Simulation summary

amorphous SiO2 with 4.1 Si-CH3 per nm², one impact of a neutral 25 eV Ar atom, incident along the normal, on a line that passes 1.54 Å from O 3.2 Å below the top and 1.40 Å from O 5.8 Å below the top, slab at 0 K, depths below the host's highest atom, negative above it by r2SCAN molecular dynamics (remark: the total energy wasn't well conserved; one trajectory, not a mean; a learned potential made the glass) => potential energy change at 1.2 fs -0.02 eV, potential energy change at 7.1 fs -0.02 eV, potential energy change at 13 fs -0.03 eV, potential energy change at 18.9 fs -0.04 eV, potential energy change at 24.8 fs -0.02 eV, potential energy change at 30.7 fs 0.18 eV